First-principles data

Within r²SCAN+rVV10, a surface O atom (bonded to Hf, and to W of the adsorbate; 0.9 Å below the adsorbate-free surface's top heavy atom) beside intact adsorbed WF6 on amorphous HfO2 with 6.7 OH per nm² (coverage 0.84 per nm²) (remark: one small patch, and a learned potential made the glass; partly dissociated, with a bond stretched by over 18%; a bond of the surface opens) is found to have a bond length O-Hf of 2.26 Å and a bond length O-W (to the adsorbate) of 1.76 Å.
An O atom (in Cl3HHfInO2; bonded to Hf and In) of the adsorbed product of the step In-O-H* + HfCl4 → In-O-HfCl3* + HCl (earlier: InMe3 binds at O-H and loses Me as CH4, then H2O replaces the grafted group's Me with OH, releasing CH4 (twice)) on (101) surface of α-cristobalite SiO$_{2}$ with a single-silanol density of 4.9 nm⁻² (coverage 0.61 per nm²) was studied in r²SCAN+rVV10 (remark: the product may have lower forms), where its bond length O-Hf equals 1.85 Å, its bond length O-In equals 2.00 Å and its height above the adsorbate-free surface's top heavy atom equals 1.7 Å.